DFT results

According to r2SCAN+rVV10, orthorhombic GeAsSe in Pnna, orthorhombic has a phonon free energy Fph(50 K) of 30 meV per atom, a phonon free energy Fph(100 K) of 25 meV per atom, a phonon free energy Fph(200 K) of 4 meV per atom, a phonon free energy Fph(298 K) of -28 meV per atom, a phonon free energy Fph(600 K) of -170 meV per atom and a phonon free energy Fph(1000 K) of -416 meV per atom.
At the r2SCAN level, monoclinic DySCl in P2_1/c, monoclinic (evaluated at temperature T = 600 K) shows a frequency at 50% cumulative lattice thermal conductivity for 100 nm grains of 54 cm-1 and a frequency at 90% cumulative lattice thermal conductivity for 100 nm grains of 232 cm-1.
According to r2SCAN + spin-orbit coupling, electron carriers in monoclinic Sr2CdUO6 in P2_1/c, monoclinic (remark: The undoped crystal's own electrons and holes change the coefficient by 10 μV/K or more up to 10¹⁸ per cm³ at 900 K, and the second set's often at heavier doping and lower temperature too. Those values hang on the gap, and on giving electrons and holes the same relaxation time. r2SCAN usually makes a gap too narrow. HSE06 gives these bands a gap of 3.47 eV; The electrons are so heavy that they may hop rather than move in bands, which the calculation assumes) has a thermoelectric power (TEP) at 600 K with doping of 1e+18 per cubic centimetre of -813 μV/K, a thermoelectric power (TEP) at 600 K with doping of 1e+19 per cubic centimetre of -614 μV/K, a thermoelectric power (TEP) at 600 K with doping of 1e+20 per cubic centimetre of -415 μV/K and a thermoelectric power (TEP) at 600 K with doping of 1e+21 per cubic centimetre of -211 μV/K.
At the r2SCAN + spin-orbit coupling level, triclinic AgBSe2 in P-1, triclinic (remark: The undoped crystal's own electrons and holes change the coefficient by 10 μV/K or more up to 10¹⁸ per cm³ at 900 K, and the second set's often at heavier doping and lower temperature too. Those values hang on the gap, and on giving electrons and holes the same relaxation time. r2SCAN usually makes a gap too narrow. HSE06 gives these bands a gap of 1.67 eV) shows an intrinsic carrier density at 600 K of 1e+15 per cm³ and an intrinsic carrier density at 900 K of 8.6e+16 per cm³.